DFT results

KSrMnO4 in P212121 | r2SCAN+U | cell volume per atom: 15.1 Å³/atom